DFT results

PET-OMat-S (machine-learned potential) predicts that trigonal Nb₄BPTe₂ [P3̄m1, #164] (-0.75% biaxial strain in the (0001) plane) has an E_strained − E_unstrained of 1.205 meV per atom and an average in-plane stress (tensile positive) of -1.364 GPa. PET-OMat-S (machine-learned potential) gives cubic AlF₃ [Pm3̄m, #221] (+3% uniaxial strain along [001], other dimensions held) an E_strained − E_unstrained of 9.048 meV per atom and a uniaxial stress (tension positive) of 7.711 GPa. DFT-PBE predicts that monoclinic Cd₄S₃Se [Cm, #8] (-1.5% biaxial strain in the (001) plane) has an E_strained − E_unstrained of 2.906 meV per atom and an average in-plane stress (tensile positive) of -1.022 GPa. DFT-PBEsol gives Nb2O5 [Pmm2] (+0.8% biaxial strain in the (010) plane) an E_strained − E_unstrained of 2.106 meV per atom and an average in-plane stress (tensile positive) of 3.752 GPa. DFT (LDA) predicts that trigonal SrMg₂Bi₂ [P3̄m1, #164] (+2.4% uniaxial strain along [11-20], other dimensions held) has an E_strained − E_unstrained of 4.117 meV per atom and a uniaxial stress (tension positive) of 1.765 GPa. rev-vdW-DF2 gives W2NCl8 [P-1] (+2% biaxial strain in the (001) plane) an E_strained − E_unstrained of 0.657 meV per atom and an average in-plane stress (tensile positive) of 0.391 GPa. PET-OMat-S (machine-learned potential) predicts that trigonal Ti₂Mo₅CrN₈ [P3m1, #156] (+3% biaxial strain in the (0001) plane) has an E_strained − E_unstrained of 29.67 meV per atom and an average in-plane stress (tensile positive) of 15.22 GPa. PET-MAD-S 1.6 (machine-learned potential) predicts that β-NiS (-1% biaxial strain in the (0001) plane) has an E_strained − E_unstrained of 1.722 meV per atom and an average in-plane stress (tensile positive) of -2.137 GPa. PET-OMat-S (machine-learned potential) gives tetragonal Cu₁₅Al₄ [P4/mmm, #123] (+3% biaxial strain in the (001) plane) an E_strained − E_unstrained of 4.948 meV per atom and an average in-plane stress (tensile positive) of 1.736 GPa. DFT-PBEsol predicts that monoclinic Ni₈GeSi₇ [Cm, #8] (+1.6% biaxial strain in the (001) plane, other dimensions held) (remark: doubtful) has an E_strained − E_unstrained of 7.277 meV per atom. SevenNet-l3i5 (machine-learned potential) gives Mg2PBr [P3m1] (-3.6% biaxial strain in the (0001) plane) an E_strained − E_unstrained of 22.94 meV per atom and an average in-plane stress (tensile positive) of -4.555 GPa. MACE-MPA-0 (machine-learned potential) predicts that SnSi2O6 [C2] (-2% uniaxial strain along [001]) has an E_strained − E_unstrained of 1.252 meV per atom and a uniaxial stress (tension positive) of -1.329 GPa. PET-OMat-S (machine-learned potential) predicts that a 2D sheet of Bi₃SbTe₆ (+1% biaxial strain in its plane) has an E_strained − E_unstrained of 1.277 meV per atom and an average in-plane stress σ2D (+ tensile, − compressive) of 0.595 N/m. DFT-PBE predicts that rhombohedral Zn₂SSe [R3m, #160] (+1.5% uniaxial strain along [1-100]) has an E_strained − E_unstrained of 1.078 meV per atom and a uniaxial stress (tension positive) of 1.223 GPa. EAM (force field) predicts that L12 Pt3Ag [Pm-3m] (+0.5% biaxial strain in the (110) plane) has an E_strained − E_unstrained of 0.749 meV per atom and an average in-plane stress (tensile positive) of 1.582 GPa. MACE-MPA-0+D3(BJ) (machine-learned potential) gives orthorhombic LaAlO₃ [Imma, #74] (+2.4% biaxial strain in the (001) plane) an E_strained − E_unstrained of 15.60 meV per atom and an average in-plane stress (tensile positive) of 9.134 GPa. MACE-MPA-0 (machine-learned potential) gives monoclinic WMoN₂ [C2/m, #12] (-1% uniaxial strain along [010]) an E_strained − E_unstrained of 1.777 meV per atom and a uniaxial stress (tension positive) of -5.780 GPa. SevenNet-l3i5 (machine-learned potential) predicts that NiAs-type MnSe (+2% biaxial strain in the (0001) plane) has an E_strained − E_unstrained of 5.610 meV per atom and an average in-plane stress (tensile positive) of 2.335 GPa. DFT-r2SCAN gives rhombohedral KLiNb₂O₆ [R3m, #160] (-1.6% biaxial strain in the (0001) plane) an E_strained − E_unstrained of 3.675 meV per atom and an average in-plane stress (tensile positive) of -2.394 GPa. PET-OMAD-S (machine-learned potential) predicts that rhombohedral CaTi₄P₆O₂₄ [R3̄, #148] (+1.5% uniaxial strain along [0001]) has an E_strained − E_unstrained of 0.923 meV per atom and a uniaxial stress (tension positive) of 1.490 GPa. PET-OMAD-S (machine-learned potential) predicts that rhombohedral ZnGeN₂ [R3̄m, #166] (+1% biaxial strain in the (10-10) plane) has an E_strained − E_unstrained of 2.583 meV per atom and an average in-plane stress (tensile positive) of 4.211 GPa. GFN1-xTB (tight binding) predicts that hexagonal WSSe [P6̄m2, #187] (-0.8% biaxial strain in the (0001) plane) has an E_strained − E_unstrained of 1.616 meV per atom and an average in-plane stress (tensile positive) of -1.828 GPa. rev-vdW-DF2 predicts that hexagonal WMoSe₄ [P6̄m2, #187] (-1.2% biaxial strain in the (0001) plane) has an E_strained − E_unstrained of 4.299 meV per atom and an average in-plane stress (tensile positive) of -2.740 GPa. Stillinger-Weber (force field) predicts that monoclinic Hg₃Zn₅Se₈ [Pm, #6] (+1% biaxial strain in the (001) plane) has an E_strained − E_unstrained of 1.748 meV per atom and an average in-plane stress (tensile positive) of 1.133 GPa. EAM (force field) predicts that PdAu [R-3m] (+1.5% biaxial strain in the (10-10) plane) has an E_strained − E_unstrained of 3.696 meV per atom and an average in-plane stress (tensile positive) of 2.442 GPa. DFT-r2SCAN predicts that monoclinic In₅GaAs₆ [Cm, #8] (+3.6% biaxial strain in the (001) plane) has an E_strained − E_unstrained of 25.63 meV per atom and an average in-plane stress (tensile positive) of 3.976 GPa. DFT-r2SCAN gives cubic CoTiF₆ [Fm3̄m, #225] (-4.5% biaxial strain in the (001) plane) (remark: not the ground state; doubtful: the cells may be in different spin or electronic states, so their differences needn't come from the stated change) an E_strained − E_unstrained of 9.906 meV per atom. PET-OMat-S (machine-learned potential) predicts that B2 NiAl [Pm3̄m, #221] (+2% uniaxial strain along [110], other dimensions held) has an E_strained − E_unstrained of 4.115 meV per atom and a uniaxial stress (tension positive) of 5.365 GPa. SevenNet-0 (machine-learned potential) gives rhombohedral MgZnGe₂O₆ [R3, #146] (+1.6% uniaxial strain along [0001]) an E_strained − E_unstrained of 1.707 meV per atom and a uniaxial stress (tension positive) of 3.334 GPa. MACE-MPA-0+D3(BJ) (machine-learned potential) gives Mg2Zn5O7 [R3m] (+1% biaxial strain in the (10-10) plane, other dimensions held) an E_strained − E_unstrained of 2.278 meV per atom and an average in-plane stress (tensile positive) of 2.944 GPa. PET-OMAD-S (machine-learned potential) gives a sheet of ReMoS4 (+0.8% uniaxial strain in its plane, at right angles to a shortest lattice vector) an E_strained − E_unstrained of 0.479 meV per atom and a uniaxial membrane stress (negative in compression) of 0.743 N/m. DFT-PBEsol gives orthorhombic Ti₃Nb₂N₅ [Immm, #71] (-1% biaxial strain in the (001) plane) (remark: doubtful) an E_strained − E_unstrained of 3.593 meV per atom.